{"compound": "V2W3C5", "space_group": "P-6m2", "method": "r2SCAN meta-GGA", "volume [Å³/atom]": 9.8}
{"compound": "Ag2OsNbO6", "space_group": "C2", "method": "r2SCAN meta-GGA", "formation energy [eV/atom]": -1.40}